H/Si(110), reaction SnCl4(g) + H* → SnCl3* + HCl(g) (exchange with a surface group; the two bonds swap partners) at a surface Si atom, 1.25 nm² cell; r2SCAN+rVV10; bond distance of the new Sn-Si bond in the product state: 2.61 Å